Simulation summary

We ran LAK on r2SCAN geometries on an In atom (neighbours O at 2.08, 2.10, 2.14, 2.20, 2.46 and 2.61 Å; nearest metal Ga at 3.03 Å; 4.34 Å from the defect) at an O vacancy (charge +1; the missing O was bonded to 2 In and 1 Zn; nearest metals Zn at 1.9 Å, In at 2.3 Å, In at 2.5 Å, Ga at 3.1 Å and Ga at 3.8 Å) in amorphous InGaZnO4 of low density (5.24 g/cm³) (remark: a learned potential made the glass; this form is never the stable one in HSE06) and found that its s-like net spin within the atom's PAW radius is 0.005 electrons, its α minus β p-electron population in the atom's PAW sphere is 0.004 electrons and its local d spin magnetization in the PAW sphere is 0.001 electrons. When an O atom (neighbours Ga at 1.97 Å (which has 5 O), In at 2.09 Å (6 O), In at 2.10 Å (5 O); 3.15 Å from the defect) at an O vacancy (charge +1; the missing O was bonded to 3 In; nearest metals In at 1.9 Å, In at 2.1 Å, In at 2.3 Å, In at 3.4 Å and In at 3.4 Å) in amorphous In-Ga oxide (In:Ga = 2:1) is calculated with HSE06 on r2SCAN geometries (remark: a learned potential made the glass; this form is never the stable one in HSE06), the s-like net spin within the atom's PAW radius is 0.007 electrons and the α minus β p-electron population in the atom's PAW sphere is 0.067 electrons.